First-principles data

Q: What does DFT-PBE give for AuAgHg6 (R-3m, rhombohedral)?
A: The density of states N(E) averaged over approximately EF ± 0.2 eV is 0.321 states/eV per atom.